Simulation summary

a mean-field microkinetic model on rev-vdW-DF2 (worse than guessing on published processes) gives thermal ALD of ruthenium on the (0001) surface of ruthenium by sequential exposure to (η4-buta-1,3-diene)(η6-ethylbenzene)ruthenium(0) and O₂ (doses: 10 Pa for 2 s then 100 Pa for 10 s, with 5 s purges, PhEt: ethylbenzene) (remark: this model missed its lab check; the precursor already loosens a ligand as it lands; the model has no sink for the precursor's carbon, so any that stays limits growth; self-limited growth) a net Ru GPC at 400 °C of 2.9 atoms/nm².